the study of a defect (r²SCAN, against HSE06's band edges) gives a substitutional silicon impurity at the aluminum site (Si$_{Al}$) in LuAP perovskite a defect's formation energy in mid-gap, under the growth that favours it of 0.80 eV. r²SCAN+rVV10 gives KYNb$_3$Cl$_{13}$ in P3, No. 143 a density of 3.22 g/cm³, an energy above competing phases of 12 meV/atom and a cohesive energy of 4.33 eV/atom. band alignment in G0W0 (on r²SCAN's bands) gives Al1 Ba3 F1 H1 N1 O3(111) in Cmce (remark: about 0.9 eV less on a face of like energy) an ionisation energy by G0W0 at the most stable face of 5.59 eV and an electron affinity by G0W0 of -0.11 eV. r2SCAN meta-GGA gives Mg$_3$Ga$_6$As$_8$ in P3m1, No. 156 a formation energy of -0.48 eV per atom. r2SCAN meta-GGA gives Ni9ZnGa8 in P-31m a bulk modulus of 174 GPa. TASK gives SrAcAlTiO$_6$ in F-43m, No. 216 a calculated excess of the least direct gap over the band gap in TASK of 0.00 eV. HSE06 hybrid DFT gives InAsS in P3m1 a calculated band gap of 0.25 eV. r2SCAN meta-GGA gives Hf5Au4 in I4/mmm a formation energy of -0.48 eV per atom. r²SCAN+rVV10 gives palladium dioxide (PdO$_2$) in Pnma, No. 62 a volume of 11.0 Å³ per atom. r2SCAN meta-GGA gives CsNaSc$_2$Ir$_{10}$Ge$_4$ in P4/mmm, No. 123 a density of 12.27 g/cm³, an energy above competing phases of 112 meV/atom, a cohesive energy of 5.79 eV/atom and a states at Fermi level of 0.46 per eV per atom. Measurements on TiO2 (phase not stated) find a formation enthalpy of -944.7 kJ/mol (298 K). HSE06 hybrid DFT gives titanium dioxide (TiO$_2$) in I4/mmm, No. 139 a formation energy of -3.18 eV per atom. r2SCAN meta-GGA predicts that a (110)-oriented surface of InGaN$_2$ in Pmc2$_1$, No. 26 has a surface energy of 1.52 J/m². r2SCAN meta-GGA gives BaAcSiO$_3$N in Pnma, No. 62 a formation energy of -2.87 eV per atom. r2SCAN meta-GGA predicts that the (31-1) surface of LaNb3O9 in C2/m has a surface energy of 0.91 J/m². r2SCAN meta-GGA gives K$_3$NaC$_{24}$ in Pmm2, No. 25 a bulk modulus of 113 GPa. HSE06 hybrid DFT gives AgAlSiS$_4$ in I-4, No. 82 a calculated band gap of 4.02 eV. r²SCAN+U gives Mg2WO6 in C2/c (remark: the magnetic order is undecided) a net magnetic moment of 0.00 μB per atom. r2SCAN meta-GGA predicts that Sr2TaO4 in I4/mmm has a volume of 14.6 Å³ per atom. HSE06 hybrid DFT predicts that SrCu$_2$O$_4$ in I4$_1$/a, No. 88 has a calculated band gap of 2.34 eV. r2SCAN meta-GGA gives Zr$_2$CoAs$_2$ in P-3m1, No. 164 a formation energy of -1.04 eV per atom. r2SCAN meta-GGA predicts that LiAgAlBS$_4$ in I-4, No. 82 has a bulk modulus of 70 GPa. HSEsol predicts that ZnBeSi$_2$N$_4$ in Pc, No. 7 has a volume of 9.1 Å³ per atom. r2SCAN meta-GGA gives a neutral cadmium-site vacancy (V$_{Cd}$) in CdSiN$_2$ in Pna2$_1$, No. 33 (Cd-rich) a formation energy of 3.89 eV. r²SCAN+rVV10 gives BaRhCu in Imma, No. 74 a volume of 19.4 Å³ per atom. DFT (PBEsol) gives interstitial H in Ti2Ga5Ge in P-4m2 a binding energy of one added H atom of -0.71 eV, a volume that one added H atom takes up of 3.6 Å³ and a change of the cell's net moment with one H atom added of 0.00 μB. HSE06 hybrid DFT predicts that NaSr$_5$Ca$_2$MnMo$_7$O$_{32}$ in P-4, No. 81 has a calculated band gap of 2.40 eV. r²SCAN with spin-orbit coupling predicts that LiCa3YMg3SeS7 in R3m has a band gap with spin-orbit coupling in r2SCAN of 2.76 eV. r²SCAN+rVV10 predicts that CaInAl$_3$Si$_5$O$_{16}$ in P-1, No. 2 has a net magnetic moment of 0.00 μB per atom. r²SCAN+rVV10 gives IrSbO₃ in R3̄, no. 148 a density of 8.01 g/cm³, an energy above competing phases of 315 meV/atom and a cohesive energy of 4.67 eV/atom. r2SCAN meta-GGA predicts that Ba$_4$Nb$_{14}$O$_{23}$ in Cmmm, No. 65 has a shear modulus of 98 GPa and a Young's modulus of 250 GPa. r2SCAN meta-GGA gives interstitial N in Y2ScSi2 in Immm a binding energy of one added N atom of 2.03 eV, a volume that one added N atom takes up of 8.9 Å³ and a change of the cell's net moment with one N atom added of 1.37 μB. HSE06 hybrid DFT gives AlGeSe in R-3m, No. 166 a calculated band gap of 1.36 eV.